First-principles data

According to r2SCAN, a-HfO1.15N0.567 (remark: a learned potential made the glass) has a static dielectric constant of 23.7.